When a free-standing (111) slab, 0.78 nm thick, of AlRu in Pm-3m, No. 221 (9-atomic-layer slab, Al termination on both surfaces, 300 K, current ∥ [1-21]) is calculated with PBEsol + non-self-consistent spin-orbit coupling on rescaled r2SCAN geometries (remark: not checked against measurements), the ballistic conductance per width (Fermi level shifted by -0.2 eV) is 7.41 G₀/nm, the ballistic conductance per width (Fermi level shifted by -0.1 eV) is 6.33 G₀/nm, the ballistic conductance per width (Fermi level shifted by +0.1 eV) is 5.23 G₀/nm and the ballistic conductance per width (Fermi level shifted by +0.2 eV) is 5.87 G₀/nm.
We ran PBE0-D3(BJ)//ωB97X-D3(BJ) on the gas-phase oxidative addition Rh(MeCp) + H2 → RhH2(MeCp) (remark: the same calculation in ωB97M-V missed its lab check on transition metals' reaction enthalpies) and found that its reaction enthalpy at 298 K is -123.5 kJ/mol.